Task: estimate the r²SCAN result for the SnGe3(100) surface in #10 (film thickness: 13.6 Å, termination: H).
Answer: distance between the film's outermost nuclei other than H 11.20 Å and shortest distance between two atoms other than H 2.448 Å

Q: What does HSE06 give for the Ge2Si(10-10) surface in #164 (film thickness: 10.3 Å, termination: H)?
A: The distance between the film's outermost nuclei other than H is 9.146 Å and the shortest distance between two atoms other than H is 2.349 Å.